Simulation summary

| Formula | Space group | Case | Functional | Remark | Result |
|---|---|---|---|---|---|
| surface reaction CH₃CH₂CH₂CH_ads → CH₃CH₂CH₂C_ads + H_ads on CoSi₂(110), Co/Si termination | - | - | harmonic transition-state theory on rev-vdW-DF2 | this method missed its lab check on barriers | lg(k_fwd/s⁻¹) at 200 °C 0.3; lg(k_fwd/s⁻¹) at 300 °C 2.6; lg(k_fwd/s⁻¹) at 400 °C 4.2; log10 of the reverse rate constant in s⁻¹ at 300 °C, per site at unit coverages 5.1 |
| the reaction SiH4* + Br* → SiH3* + HBr* on Si-terminated tetragonal MoSi2(112) precovered with 6.5 Br per nm² | - | 1.24 nm² cell | harmonic transition-state theory on rev-vdW-DF2 | this method missed its lab check on clean surfaces' barriers; the surface itself rearranges; the layer has a lower arrangement that the search missed; the layer rearranges into a higher form than its reference, and a lower one may exist | log10 of the forward reaction rate per site in s⁻¹ at unit coverages and 200 °C -9.0; log10 of the forward reaction rate per site in s⁻¹ at unit coverages and 300 °C -5.3; log10 of the forward reaction rate per site in s⁻¹ at unit coverages and 400 °C -2.7 |
| wurtzite GaN | - | Ca-for-Ga substitution neighboring an interstitial F atom (Ca_Ga–Fᵢ), charge -2, Cs symmetry, local vibrational mode: the 3rd highest of 8 found about its light atoms, mostly of atoms other than the defect's F | r2SCAN meta-GGA | further local modes may be missing | harmonic vibrational frequency 788 cm-1 |
| gaseous HfCpBr3 | - | name: tribromo(cyclopentadienyl)hafnium | G0W0@ωB97X-D3(BJ)//ωB97X-D3(BJ) | not checked against measurements | vertical ionization energy from occupied level 13 (counted from the HOMO, degenerate levels as one) 23.2 eV; vertical ionization energy from occupied level 14 (counted from the HOMO, degenerate levels as one) 23.6 eV; vertical ionization energy from occupied level 15 (counted from the HOMO, degenerate levels as one) 28.1 eV |
| CH₂CO on Rh(100) | - | - | r²SCAN+rVV10//rev-vdW-DF2 | the same calculation in rev-vdW-DF2 missed its lab check | binding energy to the surface (negative if bound) -2.63 eV; formation energy taking CH₄(g), H₂O(g) and H₂(g) as reference states 1.66 eV |
| protolytic elimination of CH₄ from Ga(CH₃)₃ + PH₃ to form Ga(CH₃)₂(PH₂) in the gas phase | - | - | ωB97X-D3(BJ) | - | r_Ga–P (new bond in product 1) 2.31 angstrom; Mayer bond order of the new Ga-P bond in the first product 1.05; Hirshfeld partial charge on the Ga atom of the first product 0.46 e; H-C bond length in the second product (bond formed by the reaction) 1.10 angstrom; Mayer bond order of the second product's new hydrogen–carbon bond 1.00 |
| short-circuited TiB₂(0001)/Zn₀.₆₇Mg₀.₃₃O(0001)/TiB₂(0001) capacitor with a wurtzite film and Ti-terminated electrodes | - | 8 cation planes thick, ordered alloy with zigzag chains of the rarer cation, AlB2-type TiB2 strained to fit the film, single domain, planes counted from the interface that the polarization points away from | r²SCAN+rVV10 | not checked against measurements; the electrode is strained by up to 7.3%; an interface reacted | layer-averaged cation Bader charge (cation layer 7) 1.02 e; layer-averaged cation Bader charge (cation layer 8) 0.52 e |
| amorphous InGaZnO₄ with a surface OH density of 6.9 nm⁻² | - | band of the symmetric Si-Cl stretch of Cl bonded to Si (mixed with the Si-Si stretch of Si bonded to three Cl and Si; the highest in wavenumber of 3 such; one mode per cell) at the reacting site after the step O-H* + Si2Cl6 → O-Si(SiCl3)Cl2* + HCl (SiCl3 = trichlorosilyl), in-plane cell area of 1.2 nm² | rev-vdW-DF2 | one small patch, and a learned potential made the glass; the product may have lower forms | mean bond length ⟨r⟩ of the stretching bonds 2.067 angstrom |
| amorphous indium-zinc oxide (1:2 In:Zn) | - | In atom (bonded to 6 O at 2.14 to 2.24 Å), sample 5, generated by quenching, no defect introduced | r2SCAN meta-GGA | such values missed their lab check, which had only other elements; a learned potential made the glass | ¹¹⁵In NQCC (C_Q) -138 MHz; EFG tensor asymmetry 0.77 |
| AlN(10-10), with one F on each top Al and one H on each top N | - | Cl atom (bonded to Al of the surface; accepting an H bond from N) of reacted BCl3 (split into BCl2F (with F from the slab, with no bond to the surface) and Cl (on Al)), coverage 1.08 per nm² | PBEsol ΔSCF on r²SCAN+rVV10 geometries | its lab check passed, but had no case like this; other products may be lower | Cl 2p3/2 core-level binding energy (CLBE, from the surface's pre-adsorption vacuum level, aligned to one measured peak) 205.07 eV |
| GaSb | F-43m | recoiling Ga atom, bonded to 4 Sb, 144-atom cell at 0 K, kicked along [1 1 0.17], 28° from pointing at a bonded neighbour, on a line that passes 0.5 Å from the Ga atom 4.3 Å ahead, one trajectory after a recoil of 11.9 eV | RPBE on r²SCAN geometries | not checked against measurements | stored defect energy after relaxation 3.90 eV |
| single C atom on a freestanding 1H-WSe₂ monolayer with one Se vacancy in the top surface | - | where it lands from below | HSE06-D3(BJ) on r²SCAN+rVV10 geometries | bonds of the sheet break open | computed occupied–unoccupied gap at the Brillouin-zone centre (80-atom periodic sheet) 1.92 eV |
| Ga adatom on clean anatase-TiO₂(101), single-adatom limit | - | - | rev-vdW-DF2 | the same calculation in r2SCAN+rVV10 missed its lab check on barriers | hopping barrier along the easiest diffusion direction 0.274 eV |
| C | Fd3̄m | substitutional B impurity neighboring a substitutional Mg impurity (BC–MgC), charge 0, spin 1/2, about Cs symmetry, nucleus: C with 4 C at 1.53 to 1.55 Å, 2.33 Å from the atom with the most spin | r²SCAN on HSE06 geometries | in a test radical the isotropic part was over 25% off the all-electron value | isotropic ¹³C hyperfine coupling constant 29.7 MHz; b(¹³C) (where A∥ = a + 2b) 5.12 MHz |
| alpha-Al2O3 | R-3c | Pb on Al's site, net spin 0 μB at charge +1 and 1 μB at charge 0 | HISS | such values missed their lab check | vertical PL energy, conduction band electron captured by the defect at q = +1 2.82 eV; vertical photoionization energy for electron emission from charge state 0 6.17 eV; vertical photoluminescence energy for hole capture at charge 0 3.28 eV; vertical excitation energy from the VBM to the defect level, initial charge state +1 6.62 eV |
| substitutional antimony on an tantalum site in a-Ta₅₀Si₂₀N₃₀ | - | site-averaged | r2SCAN meta-GGA | a learned potential made the glass | q_Bader(Sb) 0.13 e; volume assigned to antimony by Bader partitioning of the charge density 20.0 Å3; local magnetic moment of Sb 0 μB; distance from Sb to its nearest neighbor 2.34 angstrom |
| 4H-SiC | - | F-for-C substitution neighboring a vanadium-for-Si substitution, 4H polytype, charge +3, spin 1/2, on the quasi-cubic site of C and the quasi-cubic site of Si, about C1 symmetry, nucleus: V with 4 C at 1.89 to 2.18 Å and 3 Si at 2.56 to 2.62 Å, part of the defect and with the most spin | r²SCAN on HSE06 geometries | not checked against measurements | ⁵¹V quadrupolar coupling constant -10.1 MHz |
| pristine (001) facet of C54-type TiSi₂ | - | F atom (bonded to Si) of intact adsorbed SiF2, at a coverage of 0.64/nm² | RPBE ΔSCF on r²SCAN+rVV10 geometries | not checked against measurements; the thin slab distorts; the surface is metastable, as it has a lower form; a bond of the surface opens | F 1s BE shift (after adding the work function of the surface without adsorbates, reference: F attached to Si in SiF₂ vapor) -3.49 eV |
| BN | F-43m | Be on B's site next to Mg on B's site, charge -1, spin 1/2, about Cs symmetry, nucleus: B with 4 N at 1.53 to 1.57 Å, 2.75 Å from the atom with the most spin, mean of 2 alike | PBEsol on HSE06 geometries | - | ¹¹B isotropic HFCC -4.60 MHz; A_dip(¹¹B) (A∥ = A_iso + 2A_dip) 0.64 MHz; boron-11 quadrupole coupling constant (QCC) -0.38 MHz; spin density integrated over the atom's Voronoi cell -0.002 electrons |
| AlF3 | - | recoiling F atom, α-AlF3 structure, bonded to 2 Al, 176-atom cell at 0 K, kicked about 3° off the line of one of its bonds, towards that neighbour, 3° from pointing at a bonded neighbour, 124° from the c axis, on a line that passes 0.1 Å from the Al atom 1.8 Å ahead | r²SCAN molecular dynamics | not checked against measurements | E_stored (relaxed defects, E_PKA = 56.3 eV) 5.54 eV; E_stored (relaxed defects, E_PKA = 61.6 eV) 5.52 eV |
| HfZrO4 | Pc | La on Zr's site next to Sr on Hf's site, polar orthorhombic phase, Hf and Zr in alternate (001) planes, charge -1 | r2SCAN meta-GGA | - | O Bader charge (mean of 3 atoms, 4.1 Å from defect centre) -1.33 e |
| Ag/Au(111) (single adatom, 3% biaxial tensile strain) | - | - | transition-state theory on r²SCAN+rVV10 | not checked against measurements; only a scale, as the barrier is under 3 kT | single-path hopping rate in the most favourable direction at 250 °C 2.1e+11 s⁻¹; single-path hopping rate in the most favourable direction at 400 °C 3.4e+11 s⁻¹ |
| the gas-phase protolysis GeCl3I + HI → GeCl2I2 + HCl | - | - | transition-state theory with Eckart tunneling on PBE0-D3(BJ)//ωB97X-D3(BJ) | the same calculation in ωB97M-V missed its lab check on rates | log10 of the high-pressure-limit rate constant (cm³ molecule⁻¹ s⁻¹) at 100 °C -29.7; log10 of the high-pressure-limit rate constant (cm³ molecule⁻¹ s⁻¹) at 200 °C -26.2; log10 of the high-pressure-limit rate constant (cm³ molecule⁻¹ s⁻¹) at 300 °C -23.9; log10 of the high-pressure-limit rate constant (cm³ molecule⁻¹ s⁻¹) at 400 °C -22.3 |
| a-InGaZnO (In:Ga:Zn = 1:3:2) | - | O atom (bonded to 1 In and 2 Ga; 3.49 Å from the defect) at an O vacancy (charge +2; the missing O was bonded to 3 Ga; nearest metals Ga at 1.9 Å, Ga at 2.1 Å, Ga at 2.4 Å, Ga at 3.3 Å and Ga at 3.3 Å) | HSE06 on r²SCAN geometries | such values missed their lab check; a learned potential made the glass; includes a lasting rearrangement of the glass | C_Q (e²qQ/h) of ¹⁷O 4.10 MHz |